formula	symmetry	case	theory	remark	result
thermal ALD of Mo on Mo(110) from Mo(CH2CHCH2)4, then H2O	-	doses: 10 Pa for 2 s then 100 Pa for 10 s, with 5 s purges	a mean-field microkinetic model on rev-vdW-DF2 (worse than guessing on published processes)	this model missed its lab check; the precursor already loosens a ligand as it lands; the model has no sink for the precursor's carbon, so any that stays limits growth; saturation is unsure, as dense layers rebuild the surface; no growth of Mo, with solid MoC favoured; that may be false, as this functional puts deposition too far uphill	net per-cycle Mo growth at 300 °C 0.0059 atoms/nm²
benzene adsorbed on bare RuO2(110)	-	molecular adsorption, coverage 0.85 nm⁻²	r2SCAN+rVV10	the slab's magnetism is unchecked; the slab's magnetism is probably much exaggerated	surface distortion energy 2.52 eV; adsorbate distortion energy 3.76 eV; interaction energy of the deformed adsorbate and surface -7.67 eV; nonlocal dispersion component of E_ads -0.70 eV
gaseous Rh(NMe2)2⁻	-	singlet, anion of: bis(dimethylamido)rhodium	ωB97X-D3(BJ)	a ground state's spin is unsure	Rh partial atomic charge (Hirshfeld) -0.07 e; Hirshfeld charge q(NMe2) of each dimethylamido ligand -0.47 e
gaseous ZnEt(CF3)	-	name: ethyl(trifluoromethyl)zinc	binary-encounter-Bethe (BEB) theory on Hartree-Fock orbitals with an ωB97M-V threshold	not checked against measurements	maximum total ionisation cross section by electron impact 12.0 Å²; position of the maximum in the electron ionisation cross-section 98 eV
tantalum nitride (TaN)	P-6m2	structure type WC, equal biaxial tensile strain parallel to (11-20), stress-free along the normal	r2SCAN	-	separation of the tantalum–nitrogen neighbours most extended by the load when biaxially strained by 10% 2.530 Å; separation of the tantalum–nitrogen neighbours most extended by the load when biaxially strained by 12% 2.630 Å; separation of the tantalum–nitrogen neighbours most extended by the load when biaxially strained by 14% 2.745 Å; separation of the tantalum–nitrogen neighbours most extended by the load when biaxially strained by 16% 3.236 Å
α-cristobalite SiO2(101) with 4.9 single silanols per nm²	-	reaction O-MoCl4* + N2H4 → O-MoCl3(NHNH2)* + HCl (co-reactant's ligand exchange; following O-H* + MoCl5 → O-MoCl4* + HCl; the grafted Mo is bonded to one O of the surface), 1.63 nm² cell	HSE06-D3(BJ)//r2SCAN+rVV10 with a CCSD(T) cluster correction	not checked against measurements	adsorption energy before reaction (negative if bound) -1.73 eV
CNH2* → CNH* + H* on the Sc/Si-terminated ScSi(010) surface (lattice constants c < a < b)	-	-	r2SCAN+rVV10//rev-vdW-DF2	not checked against measurements; the program warned about an electronic state	ΔE of reaction with adsorbates at infinite separation -0.73 eV
elementary step *H2O + *O → 2 *OH over Ir(211)	-	-	rev-vdW-DF2	this method missed its lab check	activation barrier from reactants adsorbed at infinite separation 0.33 eV
amorphous InGaZnO4 generated with a cooling rate of 3 K/ps	-	O atom (bonded to 1 In and 4 Zn; 2.69 Å from the defect) at an O vacancy (charge +2; the missing O was bonded to 1 In, 1 Ga and 1 Zn; nearest metals Ga at 2.2 Å, In at 2.3 Å, Zn at 2.3 Å, Zn at 2.7 Å and Zn at 3.2 Å)	HSE06 on r2SCAN geometries	such values missed their lab check; a learned potential made the glass; the sign means little, as η is near 1	nuclear quadrupole coupling constant C_Q of ¹⁷O -3.01 MHz
beta-Si3N4	P63/m	B on Si's site next to a vacancy of N, charge 0, Cs symmetry, atom: the defect's B, with 3 N as neighbours	r2SCAN	-	highest single-atom vibrational wavenumber with all other atoms frozen 969 1/cm; ν̃_E (intermediate-stiffness axis, all other atoms fixed) 909 1/cm; lowest principal Einstein frequency of the atom with the rest of the lattice held fixed 590 1/cm
clean (2 × 1) Si(001) surface	-	band of the symmetric Si-H stretch of SiH3 bonded to Ge (one mode per cell) at the reacting site after the step SiH4(g) → SiH3* + H* (at neighbouring atoms of two dimers in one row (bare Ge and bare Ge)), cell area 2.4 nm²	rev-vdW-DF2	the product may have lower forms	harmonic frequency 2132 1/cm
commensurately strained Al0.25Ga0.75As on (001) GaAs	-	mean line of the regular Ga atoms inside the GaAs in a stack	PBEsol on HSE06 geometries	one small model of the interface; the alloy is an ordered stand-in	spread (standard deviation) of initial-state 2p core-level shifts among gallium atoms 0.00 eV
a free-standing (100) film of 6 cation layers cut from polar orthorhombic (Pca21) HfO2	-	polar axis c, with 2 × (O replaced by NH) on each face per 25 Å² cell	r2SCAN+rVV10	the same calculation in HSE06 missed its lab check; sensitive to the arrangement of H; the k-mesh can miss a band edge	ionization energy from the bulk VBM averaged over both surfaces 5.91 eV
Mo (bcc)–VSi2 (C40) heterojunction with (110)/(0001) interface planes	-	stack order bottom → top, 10:4 coincidence-lattice match, strained by at most 0.8%, twist angle 4° between consecutive crystals' close-packed rows	r2SCAN	an idealized interface	net Bader charge per unit area of the lower Mo 0.9 e/nm²; areal net Bader charge of the upper VSi2 -0.9 e/nm²
gas-phase reaction HfCl3(StBu) → HfCl3(SH) + Me2C=CH2	-	-	PBE0-D3(BJ)	not checked against measurements	enthalpy change of the reaction at 298 K 85.9 kJ mol⁻¹; entropy of reaction, ΔS_rxn (T = 298 K, P = 1 bar) 193 J/(mol K)
amorphous In-Zn-O with In:Zn = 1:3	-	Zn atom (bonded to 4 O; 3.83 Å from the defect) at an O vacancy holding one H (charge -1; as H on metal; the missing O was bonded to 1 In and 3 Zn; nearest metals Zn at 1.5 Å, Zn at 1.8 Å, In at 2.0 Å, Zn at 2.5 Å and Zn at 3.1 Å)	LAK on r2SCAN geometries	such values missed their lab check; a learned potential made the glass; it may ionize in a larger cell; metals trap two of the electrons, and in HSE06 such forms are almost never as stable as charge +1	⁶⁷Zn quadrupole coupling constant (C_Q) 15.2 MHz